According to r2SCAN+rVV10 (on a learned potential's structures, which DFT didn't relax again where its forces were small, with any size correction from that potential's own relaxations), vacancy-ordered double perovskite cesium hexabromostannate (ion: Br, by: vacancy, directions: 1) has an E<sub>m</sub>(V_Br) of 1.15 eV.